{"formula": "Co2RuMgC", "sg": "P4/mmm", "case": "+3% biaxial (001) strain at constant perpendicular cell length", "xc": "PBEsol+DMFT", "largest long-lived d-shell local moment in the paramagnetic state [Bohr magnetons]": 0.703, "largest instantaneous d-shell magnetic moment [Bohr magnetons]": 1.526, "mass enhancement factor": 2.299}
{"formula": "AsS2", "sg": "P-3m1", "xc": "r2SCAN+D3(BJ)", "DOS within ~0.2 eV of EF [states/eV per atom]": 0.433, "avg. Fermi velocity vF [10⁵ m/s]": 5.052}
{"formula": "Sn4Pd3Co", "sg": "P-3m1", "xc": "DFT-r2SCAN", "crystal density [g/cc]": 9.209, "mean distance to the closest neighbouring atom [Å]": 2.656, "a [Å]": 4.036, "lattice constant c [Å]": 10.90, "⟨d⟩ from the Pd site to its 8 NNs [Å]": 2.739}
{"formula": "cubic perovskite BaSiO3", "sg": "Pm-3m", "xc": "MS2", "remark": "doubtful", "mh* (harmonic average over directions) [m_0]": 0.899}